Calculated properties

crystal & space group & system & theory & remark & result & measured \\
\hline
inverse spinel CuGa2O4 & Imma & - & hybrid DFT (HSE06) & - & computed bandgap 3.19 eV & CuGa2O4 (amorphous): optical gap = 3.59 eV (film, as-deposited by RF sputtering, not crystallized, Tauc plot) \\
Al2SeTe2 & Cmc21 & carriers: electrons & hybrid DFT (HSE06) & - & me* (HSE06, lightest direction) 0.19 m_e; HSE06 electron effective mass along the heaviest direction 1.34 m_e; assured conduction-band density of states effective mass at the HSE06 level 0.64 m_e; electron complexity factor (HSE06) 2.5; assured electron complexity factor (HSE06) 2.3; smallest HSE06 direct gap between the first and second conduction bands near the band edge 0.00 eV & - \\
Cu7Li9Te8 & F-43m & - & r²SCAN+rVV10 & - & ρ_calc 5.62 g cm⁻³; energy above the convex hull of competing phases 38 meV/atom; crystal binding energy relative to isolated atoms 3.30 eV/atom & - \\
C4N4S3 & Pbcn & (010)-oriented surface & r²SCAN+rVV10 & - & surface energy 0.19 J/m² & - \\
AlCo2Mn & Fm-3m & - & DFT (r2SCAN) & - & incompressibility 197 GPa & - \\
In2Pt3 & Pnma & - & DFT (r2SCAN) & - & magnetic moment 0.00 μB per atom & - \\
AlLi2Pd & F-43m & - & DFT (r2SCAN) & - & ρ_calc 4.38 g cm⁻³; energy above the convex hull of competing phases 11 meV/atom; crystal binding energy relative to isolated atoms 3.23 eV/atom; density of states at the Fermi energy 0.35 per eV per atom & - \\
Al2LiNaO12Si3Ti & P21 & - & hybrid DFT (HSE06) & - & computed bandgap 5.70 eV & - \\
Tm8Te & P-62m & - & DFT (r2SCAN) & 4f moments left out & magnetic moment 0.00 μB per atom & - \\
BeSc2Te4 & Pnma & - & hybrid DFT (HSE06) & - & computed direct gap Eg^dir 1.22 eV; computed band gap with SOC 0.90 eV & - \\
C2NTi6 & P42/mnm & He interstitial & DFT (r2SCAN) & - & binding energy for single-He insertion -2.39 eV; lattice volume expansion due to a single helium interstitial 2.5 Å³; change in the cell's net magnetic moment due to a single helium interstitial 0.00 μ_B & - \\
Li8Mn3NiO12 & P2 & - & r²SCAN+rVV10 & - & incompressibility 132 GPa & - \\
AsHf2SbSi2 & Pmma & - & DFT (r2SCAN) & - & shear modulus μ 91 GPa; Young's modulus 218 GPa & - \\
GaGePt2Se8 & C2/m & - & r²SCAN+D4 & - & ρ_calc 7.62 g cm⁻³; energy above the convex hull of competing phases 53 meV/atom; density of states at the Fermi energy 0.33 per eV per atom & - \\
Bi4CuLu2Mg2Ni & R3m & (01-18)-oriented surface & RPBE & relaxed again to a volume 12% larger than its try's & adsorption energy of atomic hydrogen at the GGA-RPBE level -0.22 eV & - \\
HgRh2S4 & P2/m & - & G0W0 with spin-orbit coupling & - & computed bandgap 0.73 eV & - \\
C2ScZr3 & P-3m1 & single oxygen impurity atom & DFT (r2SCAN) & - & solution energy of O on the C site -7.49 eV; solution energy of O on the C site at saturation -0.91 eV; relaxation volume of O on the C site -5.4 Å³ & - \\
BeCo2O4 & Pnma & - & r²SCAN+U & - & formation energy -1.74 eV/atom & - \\
As3GeHf4S3SeSi8Ta4 & P4mm & (001)-oriented surface & DFT (r2SCAN) & - & surface energy 0.26 J/m² & - \\
CaAgGe & Pnma & - & DFT (r2SCAN) & - & shear modulus μ 35 GPa; Young's modulus 90 GPa & - \\
GaAl3O6 & Imma & - & hybrid DFT (HSE06) & - & formation energy -2.83 eV/atom & - \\
AlCo5Y8Zr4 & Immm & - & DFT (r2SCAN) & - & ρ_calc 5.66 g cm⁻³; energy above the convex hull of competing phases 84 meV/atom; crystal binding energy relative to isolated atoms 4.74 eV/atom; density of states at the Fermi energy 0.74 per eV per atom & - \\
Ca2BiI & P-6m2 & - & r²SCAN+rVV10 & - & volume 35.4 A^3/atom & - \\
Ba7Ta6O21 & R-3m & - & r²SCAN+rVV10 & - & formation energy -3.33 eV/atom & - \\